Computed values

formula & system & functional & remark & log10 of the rate constant of the reaction from the adsorbed state in s⁻¹ (250 °C) \\
\hline
a-SiO2 (4.1 OH/nm²) & reaction WCl5 → WCl4* + Cl*, 1.45 nm² slab cell, gas phase at 10 Pa & transition-state theory on HSE06-D3(BJ)//r2SCAN+rVV10 & r2SCAN+rVV10 missed its lab check on sticking probabilities; one patch of a glass that a learned potential made; the slab has a lower form; with estimated vibrations & -15.5 \\